Simulation summary

compound & symmetry & system & functional & remark & result \\
\hline
pair of neutral Mg and Ta atoms in vacuum & - & lowest electronic state found, relative to the separate atoms & scalar-relativistic PBE0 & not checked against measurements & pair interaction energy at an interatomic distance of 0.25 Å 8332.1 eV; pair interaction energy at an interatomic distance of 0.3 Å 5292.2 eV; pair interaction energy at an interatomic distance of 0.35 Å 3517.7 eV; pair interaction energy at an interatomic distance of 0.4 Å 2439.2 eV; pair interaction energy at an interatomic distance of 0.45 Å 1742.7 eV; pair interaction energy at an interatomic distance of 0.5 Å 1266.0 eV \\
aqueous-phase [Co(C3H4N2)2(H2O)4]2+ & - & octahedral, quartet, ligand bound by 2 ring N, protonated at ring N ×2; ligand, in any protonation state: imidazole & B3LYP-D4/C-PCM with no outer waters & - & highest harmonic vibrational frequency 3834 cm⁻¹ \\
palladium silicide & P-62m, hexagonal & neutral Pd monovacancy (VPd), the lowest of the inequivalent Pd sites, removed Pd referred to the pure element & r²SCAN+rVV10 on rescaled r²SCAN geometries & not checked against measurements & formation energy 1.70 eV \\
bare RuAl (110) substrate & - & surface Al atom (bonded to 6 Ru and 4 Al, and to I of the adsorbate; 0.1 Å below the adsorbate-free surface's top heavy atom; one of 2 alike) beside intact adsorbed SiI4, coverage 1.00 per nm² & RPBE ΔSCF on r²SCAN+rVV10 geometries & its lab check passed, but had no case like this; its calibration, in a metal, may not carry over; at best metastable, as a reacted form is lower & Al 2p3/2 core-level binding energy relative to E_F (calibrated against one experimental peak) 72.01 eV \\
substitutional Os on the Mo site in freestanding 2H-MoTe2 monolayer & - & - & rev-vdW-DF2 & - & ground-state charge for electron chemical potential at midgap 0.00 e \\
N dangling bond (backed by two Si and one Ga) near the interface of Si3N4 on the polar faces of Al0.25Ga0.75N & - & 1.1 Å into the amorphous Si3N4 from interface 1, the metal face, (0001), of Al0.25Ga0.75N against Si3N4, total charge 0, reaction: N• + H2 → N-H + H & r²SCAN + transition-state theory with a kT/h prefactor & one path at one site in one model; the released atom ends up bonded, not free; more than one step, with one saddle converged; not checked against measurements & log10(k_f/s⁻¹) with zero-point energy correction at 125 °C 10.9; log10(k_f/s⁻¹) with zero-point energy correction at 400 °C 11.9; log10 of the backward rate constant in s⁻¹, including ZPE correction, at 125 °C -10.6; log10 of the backward rate constant in s⁻¹, including ZPE correction, at 400 °C -0.8 \\
HI adsorbed on bare Si(100), with buckled dimers (p(2×2)) & - & coverage 0.85 per nm², intact & r²SCAN+rVV10 & at best metastable, as a reacted form is lower in r2SCAN+rVV10 & E_def,surf 0.01 eV; deformation energy of the adsorbate 0.00 eV; interaction energy (E_int) of the distorted fragments, adsorbate and surface -0.25 eV; adsorption energy contribution from nonlocal vdW correlation -0.13 eV; adsorption ΔZPE 0.03 eV; highest harmonic vibrational frequency of the adsorbate 2176 cm⁻¹ \\
the reaction CH2N* → HCN* + H* on Si-terminated C54-TiSi2(111) & - & - & rev-vdW-DF2 & - & length of the breaking C-H bond in the transition state 1.68 Å; magnitude of the imaginary frequency at the transition state in the rigid-slab approximation 892 cm⁻¹; Q_ads^TS (Bader, net) -2.15 e; E_ZPE(TS) − E_ZPE(IS) -0.15 eV \\
glassy Ga2O3 & - & Ga atom (bonded to 4 O; 3.79 Å from the defect) at interstitial H (charge -1; as a hydroxyl; nearest metals Ga at 2.0 Å, Ga at 2.5 Å, Ga at 2.5 Å, Ga at 3.1 Å and Ga at 3.7 Å) & LAK on r²SCAN geometries & such values missed their lab check; a learned potential made the glass; metals trap two of the electrons, and in HSE06 such forms are almost never as stable as charge +1 & gallium-71 quadrupolar coupling C_Q -17.0 MHz \\
aluminum & Fm-3m, cubic & interstitial N-N pair, 108-site supercell & RPBE on rescaled r²SCAN geometries & not checked against measurements; takes r2SCAN's k-mesh correction, which is too large for this functional; the interaction reaches far, so further shells and periodic images may matter; only an order of magnitude, with no vibrational entropy & log10 of the equilibrium association constant K = [XY]/([X][Y]) in dilute solution at 100 °C (pair and free-solute concentrations per host atom) 4.7; log10 of the equilibrium association constant K = [XY]/([X][Y]) in dilute solution at 400 °C (pair and free-solute concentrations per host atom) 2.8 \\
silicon nitride & P63/m, hexagonal & β-Si3N4-type structure, in shear on (10-10) along [-12-10], other stresses relaxed & GGA-PBEsol & - & true shear stress at a shear strain of 21% 20.9 GPa; true shear stress at a shear strain of 24.5% 23.7 GPa \\
initially bare Si0.5Ge0.5(100), with buckled dimers (p(2×2)), after adsorbing 4.9 HCl per nm² & - & removal of one surface atom as SiCl3(g), 1.23 nm² cell & rev-vdW-DF2//r²SCAN+rVV10 & not checked against measurements; a rebuilt layer, which a real surface needn't reach; an upper bound; one random arrangement of the alloy & minimum removal energy over the sites sampled, any ligands coming from the surface 2.85 eV \\